At the rev-vdW-DF2 level, CsRbCd₂Br₆ [Fm3̄m] (remark: doubtful: the cell and its end members may not have kept one structure) shows an energy relative to the composition-weighted average of CsCdBr₃ and RbCdBr₃ in their Pm3̄m forms of 0.509 meV per atom.